CdBiS₂Cl in No. 62 (-2% biaxial strain in the (100) plane) was studied in PBE, where its conduction-band effective mass equals 0.39 mₑ. MgHf₂O₅ in No. 63 (+2.25% uniaxial strain along [001], other dimensions held) was studied in PBE, where its conduction-band effective mass equals 0.47 mₑ. HfZr3O8 in Pmm2 (+2.4% biaxial strain in the (100) plane, other dimensions held) was studied in r²SCAN, where its conduction-band effective mass equals 0.90 mₑ. Within TPSS, NaAs in No. 19 is found to have a conduction-band effective mass of 0.31 mₑ. Within PBE, ordered Zr₀.₅Ti₀.₅O₂ in No. 115 (at 5 GPa) (remark: doubtful) is found to have a conduction-band effective mass of 1.01 mₑ. SrF2 in Pnma was studied in r²SCAN, where its conduction-band effective mass equals 0.49 mₑ. ordered Mg₀.₅Zn₀.₅GeO₃ in No. 8 was studied in PBEsol, where its conduction-band effective mass equals 0.23 mₑ. Within PBEsol, cubic perovskite lead metastannate is found to have a conduction-band effective mass of 0.24 mₑ. Al₆NP₅ in No. 21 was studied in PBEsol (remark: doubtful), where its conduction-band effective mass equals 0.28 mₑ. Within SCAN, lithium calcium orthosilicate (Li₂CaSiO₄) in No. 121 (at 10 GPa) is found to have a conduction-band effective mass of 0.53 mₑ. Fe₂GeS₂Se in No. 7 was studied in PBEsol, where its conduction-band effective mass equals 1.11 mₑ. TiSiC₂ in No. 156 was studied in WC, where its conduction-band effective mass equals 0.90 mₑ. InAlO₃ in No. 194 (-1.5% biaxial strain in the (0001) plane) was studied in r²SCAN, where its conduction-band effective mass equals 0.30 mₑ. Within PBEsol, ScSi₂NbO₈ in No. 119 is found to have a conduction-band effective mass of 1.94 mₑ. ordered Ge₀.₅Si₀.₅O₂ in No. 14 was studied in PBEsol, where its conduction-band effective mass equals 0.36 mₑ. Cd₃Mg₄O₇ in No. 44 (-0.5% uniaxial strain along [010]) was studied in mBJ, where its conduction-band effective mass equals 0.41 mₑ. B2 thallous bromide was studied in PBEsol, where its conduction-band effective mass equals 0.17 mₑ. Measurements on it find an electron mass of 0.525 m_e (CsCl structure, polaron mass, R point). Within r²SCAN, ordered In₀.₂Ga₀.₈N in No. 119 is found to have a conduction-band effective mass of 0.14 mₑ. Within r²SCAN, ordered K₀.₅Li₀.₅NbO₃ in No. 160 is found to have a conduction-band effective mass of 1.93 mₑ. Within PBEsol, ordered In₀.₄Ga₀.₂Al₀.₄P in No. 8 (remark: doubtful) is found to have a conduction-band effective mass of 0.34 mₑ. PbGe3Se4 in Pm (+1.5% biaxial strain in the (001) plane) was studied in r2SCAN+rVV10 (remark: doubtful), where its conduction-band effective mass equals 0.51 mₑ. Within PBEsol, NaAgB₂Se₄ in No. 97 is found to have a conduction-band effective mass of 0.14 mₑ. Within PBEsol, ScGaAl2N4 in Pm (+4.5% biaxial strain in the (010) plane) is found to have a conduction-band effective mass of 0.29 mₑ. Within PW91, YAlO3 in I4/mcm is found to have a conduction-band effective mass of 0.64 mₑ.